According to r2SCAN+rVV10, Na$_2$TlAsBr$_6$ in #146 has a splitting of the top two valence bands of 0.98 eV.
At the r2SCAN+rVV10 level, FrCmSe4 in P4/nbm shows a largest sphere-integrated spin magnetic moment of 6.80 Bohr magnetons.